DFT results

Within DFT-r2SCAN, the Sc-Rh-Zn compound ScRhZn [I4mm] is found to have a shear modulus of elasticity of 42 GPa and a modulus of elasticity in tension of 114 GPa. Within DFT (LDA), the zinc beryllium selenide Zn3BeSe4 [P-43m] is found to have a shear modulus of elasticity of 36 GPa and a modulus of elasticity in tension of 92 GPa. the Ba-Pd-Zn compound Ba3Pd2Zn3 [Cmcm] was studied in DFT-PBEsol, where its shear modulus of elasticity equals 13 GPa and its modulus of elasticity in tension equals 36 GPa. Within DFT-r2SCAN, the Sr-Ni-Al compound SrNiAl4 [Cmcm] is found to have a shear modulus of elasticity of 57 GPa and a modulus of elasticity in tension of 135 GPa. Within DFT-r2SCAN, the zinc beryllium oxide Zn3BeO4 [I-42m] is found to have a shear modulus of elasticity of 61 GPa and a modulus of elasticity in tension of 164 GPa. the barium zinc silicide Ba2Zn6Si3 [P-62m] was studied in DFT-r2SCAN, where its shear modulus of elasticity equals 35 GPa and its modulus of elasticity in tension equals 88 GPa. the praseodymium copper selenide PrCuSe2 [P21/c] was studied in DFT-r2SCAN, where its shear modulus of elasticity equals 34 GPa and its modulus of elasticity in tension equals 87 GPa. CsCl-type AlPd was studied in DFT-r2SCAN, where its shear modulus of elasticity equals 60 GPa and its modulus of elasticity in tension equals 161 GPa. cadmium telluride (CdTe) was studied in DFT-r2SCAN, where its shear modulus of elasticity equals 14 GPa and its modulus of elasticity in tension equals 38 GPa. Measurements on it find a shear modulus of 14.2 GPa and a Young's modulus of 38 GPa (polycrystal, 298 K). Within DFT-r2SCAN, the scandium hafnium nitride Sc2Hf3N4 [P-3m1] is found to have a shear modulus of elasticity of 144 GPa and a modulus of elasticity in tension of 354 GPa. Zr3Co [P-3m1] was studied in DFT-r2SCAN, where its shear modulus of elasticity equals 27 GPa and its modulus of elasticity in tension equals 75 GPa. Within DFT-r2SCAN, Ti4WC5 [R-3m] is found to have a shear modulus of elasticity of 213 GPa and a modulus of elasticity in tension of 513 GPa. Within r2SCAN+D4, PSb2Se2 [C2/m] is found to have a shear modulus of elasticity of 20 GPa and a modulus of elasticity in tension of 49 GPa. the yttrium boride YB [R-3m] was studied in r2SCAN+rVV10, where its shear modulus of elasticity equals 31 GPa and its modulus of elasticity in tension equals 83 GPa. Within r2SCAN+rVV10, CdZnSb2 [P212121] is found to have a shear modulus of elasticity of 27 GPa and a modulus of elasticity in tension of 68 GPa. Within r2SCAN+rVV10, B27-titanium monoboride is found to have a shear modulus of elasticity of 205 GPa and a modulus of elasticity in tension of 469 GPa. As measured, it has a Young's modulus of 467 GPa. Within r2SCAN+rVV10, Cu16Mg7MnSn8Te32 [I-42m] is found to have a shear modulus of elasticity of 19 GPa and a modulus of elasticity in tension of 52 GPa. Within DFT-r2SCAN, the titanium silver nitride Ti3AgN [Cmcm] is found to have a shear modulus of elasticity of 71 GPa and a modulus of elasticity in tension of 184 GPa. CeMgRu [C2/m] was studied in DFT-r2SCAN, where its shear modulus of elasticity equals 18 GPa and its modulus of elasticity in tension equals 50 GPa. Within r2SCAN+rVV10, La2(CN2)NCl [Cmmm] is found to have a shear modulus of elasticity of 27 GPa and a modulus of elasticity in tension of 73 GPa. Within DFT-r2SCAN, Al2As2CaO7 [R32] is found to have a shear modulus of elasticity of 30 GPa and a modulus of elasticity in tension of 79 GPa. Within r2SCAN+U, Cu16Mg7TiO32 [C2] is found to have a shear modulus of elasticity of 33 GPa and a modulus of elasticity in tension of 87 GPa. Within DFT-r2SCAN, Na2Hg2Se3 [C2/c] is found to have a shear modulus of elasticity of 10 GPa and a modulus of elasticity in tension of 28 GPa. Within DFT-r2SCAN, the strontium gallium oxide Sr3Ga2O6 [R-3] is found to have a shear modulus of elasticity of 41 GPa and a modulus of elasticity in tension of 108 GPa.